Simulation summary

polar orthorhombic (Pca21) HfO2 with C on 3.12% of the cation sites, stress-free, one quasi-random Hf31CO64 cell / r²SCAN+rVV10 / theoretical density: 10.286 g/cm³ / effective polar-mode frequency: 316 cm⁻¹
a-InGaZnO<sub>4</sub> (cooling rate 270 K/ps), Zn atom (bonded to 3 O; to 4 O without the defect; 2.49 Å from the defect) at an O vacancy (charge 0; the missing O was bonded to 1 In, 1 Ga and 2 Zn; nearest metals Ga at 1.7 Å, In at 1.8 Å, Zn at 2.5 Å, Zn at 2.6 Å and Ga at 3.4 Å) / DFT-r2SCAN (remark: not checked against measurements; a learned potential made the glass; with the core hole its sign may differ) / Zn 1s BE shift (initial state only) vs. mean Zn BE of the defect-free film: 1.08 eV / initial-state Zn 1s core-level shift (CLS) from the same atom's binding energy in the pristine structure: 0.79 eV